Computed values

With HSE06, we obtain for a pair made of a fluorine dopant on an oxygen site and a carbon dopant on an oxygen site (F_O–C_O) in α-quartz silica (total magnetization (μB): 1 for q = +2, 0 for q = +1, metastable minimum for q = +1) (remark: one charge is never the lowest (negative U); the pair isn't bound at some charges) a mass-weighted displacement ΔQ between charge states +2 and +1 of 8.17 amu^½ Å and a maximum displacement of any atom between the q = +2 and q = +1 geometries of 1.03 angstrom.
Calculations on Ag on Zr's site in monoclinic ZrO2 in P21/c (net spin 1 μB at charge 0 and 0 μB at charge -1) with r2SCAN (remark: one charge is never the lowest (negative U); the same atoms are lower as another defect) yield a mass-weighted displacement ΔQ between charge states 0 and -1 of 2.53 amu^½ Å and a maximum displacement of any atom between the q = 0 and q = -1 geometries of 0.21 angstrom.
Calculations on Mg on Si's site next to Si on C's site in 4H-SiC in P63mc (on the hexagonal site of Si and the quasi-cubic site of C, net spin 1 μB at charge +1 and 0 μB at charge 0, in a metastable form at charge 0) with DD-r2SCAN (remark: it has rearranged away from the named sites; one charge is never the lowest (negative U)) yield a mass-weighted displacement ΔQ between charge states +1 and 0 of 3.19 amu^½ Å and a maximum displacement of any atom between the q = +1 and q = 0 geometries of 0.44 angstrom.
With DD-r2SCAN, we obtain for a pair made of an indium vacancy and a tin dopant on a gallium site (V_In–Sn_Ga) in monoclinic IGZO in P2/m, no. 10 (cation-ordered structure, In site coordinated by 6 O, average distance 2.19 Å, total magnetic moment 2 μB for q = 0 and 1 μB for q = -1) (remark: one charge is never the lowest (negative U); the same atoms are lower as another defect) a mass-weighted displacement ΔQ between charge states 0 and -1 of 3.09 amu^½ Å and a maximum displacement of any atom between the q = 0 and q = -1 geometries of 0.20 angstrom.
Calculations on a cobalt dopant on a silicon site (Co_Si) in orthorhombic disilicon dinitride oxide in Cmc21, no. 36 (spin state with total moment 5 μB for defect charge 0 and 4 μB for defect charge -1) with HISS yield a mass-weighted displacement ΔQ between charge states 0 and -1 of 1.28 amu^½ Å and a maximum displacement of any atom between the q = 0 and q = -1 geometries of 0.12 angstrom.
Calculations on a copper dopant on a magnesium site (Cu_Mg) in rock salt magnesium oxide (spin state with total moment 2 μB for defect charge +1 and 1 μB for defect charge 0) with HSE06 yield a mass-weighted displacement ΔQ between charge states +1 and 0 of 1.31 amu^½ Å and a maximum displacement of any atom between the q = +1 and q = 0 geometries of 0.17 angstrom.
Calculations on a vacancy of O next to a vacancy of O in monoclinic HfO2 in P21/c (on the O site with 4 Hf neighbours at a mean 2.20 Å and the O site with 3 Hf neighbours at a mean 2.08 Å, net spin 0 μB at charge +2 and 1 μB at charge +1, in a metastable form at charge +2) with HISS (remark: the pair isn't bound at some charges) yield a mass-weighted displacement ΔQ between charge states +2 and +1 of 3.03 amu^½ Å and a maximum displacement of any atom between the q = +2 and q = +1 geometries of 0.12 angstrom.
With HISS, we obtain for Ag on Al's site in alpha-Al2O3 in R-3c (net spin 1 μB at charge -1 and 0 μB at charge -2) a mass-weighted displacement ΔQ between charge states -1 and -2 of 3.92 amu^½ Å and a maximum displacement of any atom between the q = -1 and q = -2 geometries of 0.34 angstrom.
Calculations on vanadium (V, which isn't a vacancy) on Y's site in cubic Y2O3 in Ia-3 (on the Y site with 6 O neighbours at a mean 2.28 Å, net spin 0 μB at charge +2 and 1 μB at charge +1) with HSE06 yield a mass-weighted displacement ΔQ between charge states +2 and +1 of 3.21 amu^½ Å and a maximum displacement of any atom between the q = +2 and q = +1 geometries of 0.22 angstrom.
With r2SCAN, we obtain for a pair made of chromium in an interstitial position and a carbon substitutional (Cr_i–C_Si) in c-silicon (total magnetization (μB): 5 for q = +1, 4 for q = 0, metastable minimum for q = +1) (remark: the pair isn't bound at some charges) a mass-weighted displacement ΔQ between charge states +1 and 0 of 5.51 amu^½ Å and a maximum displacement of any atom between the q = +1 and q = 0 geometries of 0.52 angstrom.
With DD-r2SCAN, we obtain for a pair made of a zinc vacancy and an indium dopant on a zinc site (V_Zn–In_Zn) in wurtzite zinc oxide (spin state with total moment 1 μB for defect charge 0 and 0 μB for defect charge -1) a mass-weighted displacement ΔQ between charge states 0 and -1 of 2.55 amu^½ Å and a maximum displacement of any atom between the q = 0 and q = -1 geometries of 0.17 angstrom.
With DD-r2SCAN, we obtain for As on Ga's site in zinc-blende GaP in F-43m (net spin 0 μB at charge 0 and 1 μB at charge -1) a mass-weighted displacement ΔQ between charge states 0 and -1 of 5.05 amu^½ Å and a maximum displacement of any atom between the q = 0 and q = -1 geometries of 0.54 angstrom.
With HSE06, we obtain for Zn on Al's site near the interface of amorphous Al2O3 on amorphous InGa3Zn2O8 (1.3 Å into the amorphous Al2O3 from interface 2, at a site bonded to 4 O) (remark: one site in one model; the glass itself may hold the carrier; involves a charge at which the stack's own anions bond to each other; a charge may be bound only by the small cell; this method missed its lab check; includes rebonding) a mass-weighted displacement ΔQ between charge states +1 and 0 of 10.2 amu^½ Å.
With HISS, we obtain for N on O's site in ZrSiO4 in I41/amd (net spin 1 μB at charge +4 and 2 μB at charge +3) (remark: it has rearranged away from the named sites; the same atoms are lower as another defect; one charge is never the lowest (negative U)) a mass-weighted displacement ΔQ between charge states +4 and +3 of 9.68 amu^½ Å and a maximum displacement of any atom between the q = +4 and q = +3 geometries of 1.24 angstrom.
With HISS, we obtain for a pair made of a gallium vacancy and a magnesium dopant on a gallium site (V_Ga–Mg_Ga) in hexagonal gallium nitride (spin state with total moment 1 μB for defect charge +1 and 0 μB for defect charge 0) a mass-weighted displacement ΔQ between charge states +1 and 0 of 1.89 amu^½ Å and a maximum displacement of any atom between the q = +1 and q = 0 geometries of 0.12 angstrom.
Calculations on Al on Si's site next to C on Si's site in beta-Si3N4 in P63/m (net spin 1 μB at charge -2 and 0 μB at charge -3) with HISS (remark: the pair isn't bound at some charges) yield a mass-weighted displacement ΔQ between charge states -2 and -3 of 2.37 amu^½ Å and a maximum displacement of any atom between the q = -2 and q = -3 geometries of 0.40 angstrom.